Task: estimate the SevenNet-l3i5 (machine-learned potential) result for TiIrCoGe (I-4m2) (remark: without LO-TO splitting).
Answer: highest-frequency Γ mode without LO–TO splitting 219 cm⁻¹